Calculated properties

r2SCAN+rVV10 gives a wurtzite Al0.67Sc0.33N(0001) capacitor with short-circuited Pt(111) electrodes (8 cation planes thick, ordered alloy with zigzag chains of the rarer cation, fcc Pt strained to fit the film, abrupt single-domain model, with Mg in place of all the outermost cations at its top interface, polarized toward the top interface, polarity named as it started, at the interface that the polarization points away from) (remark: not checked against measurements; the film didn't stay uniform, so its phase and any polarization are only the starting ones) a N(film)–Pt(electrode) contacts per unit interface area of 10.9 per nm², a d_min(N_film–Pt_electrode) of 2.09 angstrom, an interatomic distance averaged over N(film)···Pt(electrode) contacts of 2.12 angstrom, a Sc(film)–Pt(electrode) contacts per unit interface area of 14.5 per nm², a d_min(Sc_film–Pt_electrode) of 2.65 angstrom and an interatomic distance averaged over Sc(film)···Pt(electrode) contacts of 3.30 angstrom.